{"formula": "wet-etch reaction in which liquid water breaks the Si-Si bond of silicon modeled as a Si(SiH3)(OH)2-SiH3 cluster", "case": "microsolvated by 3 additional waters, in pure water, direct adduct-free channel", "xc": "DLPNO-CCSD(T)/CBS//B3LYP-D4 plus ωB97M-V/SMD solvation", "remark": "this method missed its lab check", "Gibbs free energy barrier at 25 °C (largest rise from the reactants or any preceding minimum) [kJ/mol]": 100.7, "log10 of the Eyring rate constant per bond (s⁻¹) in pure water at 25 °C": -4.8}
{"formula": "ligand-exchange equilibrium [Ru(H2O)6]³⁺ + C6H5O3⁻ ⇄ [Ru(C6H5O3)(H2O)4]²⁺ + 2 H2O in aqueous medium", "case": "ligand, in any protonation state: maltolate", "xc": "ωB97M-V/SMD//B3LYP-D4 with no outer waters", "remark": "this method missed its lab check; the method's mean absolute error on like measurements is 8.1 log units", "log₁₀ K_bind (25 °C)": 30.6, "standard Gibbs free energy change for the reaction at 25 °C [kJ/mol]": -174.5}
{"formula": "layer of adsorbed CO on silicon-terminated NbSi2 (10-12)", "case": "surface cell area 1.53 nm²", "xc": "optB88-vdW//rev-vdW-DF2", "remark": "not checked against measurements", "integral adsorption energy per adsorbate at 0.7 nm⁻² (negative if bound) [eV]": -1.37, "integral adsorption energy per adsorbate at 2.0 nm⁻² (negative if bound) [eV]": -1.32, "integral adsorption energy per adsorbate at 3.9 nm⁻² (negative if bound) [eV]": -1.29, "integral adsorption energy per adsorbate at 5.9 nm⁻² (negative if bound) [eV]": -1.23, "integral adsorption energy per adsorbate at 6.5 nm⁻² (negative if bound) [eV]": -1.15, "integral adsorption energy per adsorbate at 7.8 nm⁻² (negative if bound) [eV]": -1.04}
{"formula": "N2O at bare θ-TaN(0001) with Ta termination", "case": "molecularly adsorbed at 1.12 per nm²", "xc": "r2SCAN+rVV10", "remark": "this method missed its lab check; the surface is metastable, as it has a lower form; at best metastable, as a reacted form is lower in r2SCAN+rVV10", "adsorption energy, defined as E(adsorbate/surface) − E(surface) − E(free adsorbate) [eV]": -3.83}
{"formula": "gas-phase reaction Y(iPr-amd)3 + H2O → Y(OH)(iPr-amd)2 + HiPr-amd", "case": "iPr-amd: N,N'-diisopropylacetamidinato", "xc": "PBE0-D3(BJ)", "remark": "not checked against measurements", "heat of reaction at 298 K (ΔH, negative if exothermic) [kJ/mol]": 47.4, "ΔS_rxn at 298 K and 1 bar [J/(mol K)]": 86}
{"formula": "diamond cubic Si", "sg": "Fd-3m", "case": "N on Si's site next to interstitial C, charge -1, C1 symmetry, local vibrational mode: the 5th highest of 5", "xc": "r2SCAN", "harmonic vibrational frequency [cm-1]": 584, "harmonic LVM frequency (defect carbon as ¹³C instead of ¹²C) [cm-1]": 568, "ω_harm (²⁸Si → ³⁰Si at one Si 2.00 Å from defect C) [cm-1]": 582}
{"formula": "Mn substituting for Si at the (011) twin boundary in C54 TiSi2", "case": "3.53 solute atoms per nm², with a the shortest axis and c the longest", "xc": "LDA + Landauer transport", "remark": "the same calculation in r2SCAN missed its lab check on pure metals' clean boundaries; what a magnetic solute adds depends strongly on the functional; the functionals differ on the solute's moment; may not be converged", "specific resistance of the spin-up channel [fΩ m²]": 4.04, "spin-down specific resistance [fΩ m²]": 3.48}
{"formula": "Ca-Zr co-doped wurtzite AlN with 16.7% Ca and 16.7% Zr on the cation sites", "case": "(0001) monodomain film, in-plane biaxial strain -2%, a single quasi-random Al32Ca8Zr8N48 configuration", "xc": "r2SCAN", "remark": "the same calculation in r2SCAN+rVV10 missed its lab check", "clamped-film piezoelectric coefficient d33,f along the film normal [pm/V]": 4.89}
{"formula": "α-Ta", "case": "V_Ta-mediated Ni_Ta diffusion, path: the lowest for long-range travel", "xc": "r2SCAN", "remark": "the same calculation in PBEsol missed its lab check", "migration volume (positive if pressure raises the barrier) [Å^3]": 2.6, "rate of change of the diffusion barrier with equibiaxial tensile strain in the (110) plane, lowest value over orientations [meV/%]": -57, "dE_m/dε for in-plane biaxial strain, (110) plane (ε > 0 in tension, max. over orientations) [meV/%]": -5, "strain derivative of the migration barrier for uniaxial stress along [100] (tensile strain positive) [meV/%]": -8}
{"formula": "Os", "sg": "No. 194", "case": "freestanding nanowire (growth direction [10-10], diameter 0.87 nm), periodic cell containing 20 atoms", "xc": "RPBE on rescaled r2SCAN geometries", "remark": "not checked against measurements", "E − E_bulk per atom at 0 K [eV atom⁻¹]": 1.460, "energy relative to bulk, normalised to the nominal surface area (T = 0 K) [J/m²]": 3.55}
{"formula": "pristine TiN(100)", "case": "tricarbonyl(trimethylenemethane)ruthenium adsorbed on a full inhibitor layer of thiophene (bound by thiophene → C4H3S* + ½ H2; 3.9 per nm²), 1.78 nm² surface unit cell, gas-phase pressure of 10 Pa", "xc": "transition-state theory on optB88-vdW//r2SCAN+rVV10", "remark": "not checked against measurements; with estimated vibrations", "log10 of the fractional coverage of physisorbed or chemisorbed intact molecules in equilibrium with the gas at 250 °C, not counting reactions": -6.8}
{"formula": "amorphous In-Zn oxide (In:Zn = 1:1)", "case": "O atom (bonded to 3 In and 1 Zn at 2.00 to 2.26 Å), defect-free, quenched sample 4", "xc": "HSE06 on r2SCAN geometries", "remark": "such values missed their lab check; a learned potential made the glass", "oxygen-17 quadrupolar coupling C_Q [MHz]": -1.29}
{"formula": "Re impurity at the bcc-Mo Σ19(116)[1-10] STGB", "case": "areal solute density 1/0.61 nm⁻²", "xc": "r2SCAN", "remark": "this method missed its lab check", "E_seg at the most favorable segregation site, relative to a substitutional site in bulk Mo (negative if bound) [eV]": -0.51}
{"formula": "O atom occupying a grain-boundary interstice in hcp Ru, asymmetric 86° boundary, (8 -9 1 5)/(4 -3 -1 -15)", "case": "site at rank 11 of 143 in descending stability according to a machine-learned interatomic potential, solute atoms per area 0.97 nm⁻²", "xc": "PBEsol + Landauer transport", "remark": "the same calculation in r2SCAN missed its lab check on pure metals' clean boundaries", "change in specific resistance relative to the clean grain boundary [fΩ m²]": -0.008, "areal resistance [fΩ m²]": 0.808, "average probability that an electron coming from the (8 -9 1 5) grain is reflected [%]": 53.9, "average probability that an electron coming from the (4 -3 -1 -15) grain is reflected [%]": 59.8, "conductance per area from the Landauer formula [×10¹⁵ S/m²]": 0.7041}
{"formula": "Ge(111):H (1 H per top Ge)", "case": "etch step (*Ge)3GeH + HF(g) → (*Ge)3GeF + H2(g) (HF replacing H), 1.25 nm² surface cell", "xc": "r2SCAN+rVV10", "remark": "this method missed its lab check on barriers", "activation energy from the adsorbed state [eV]": 1.38, "ΔE‡ measured from the separated reactants [eV]": 1.21, "reverse barrier height measured from the adsorbed product state [eV]": 1.65}
{"formula": "substitutional Ir at the Al site of the Σ5 (310)[001] symmetric tilt grain boundary in CsCl-type IrAl", "case": "areal concentration: one antisite defect in every 0.85 nm²", "xc": "RPBE", "remark": "not checked against measurements", "solute segregation energy to the energetically preferred site from a substitutional site in bulk IrAl (negative if bound) [eV]": -1.47}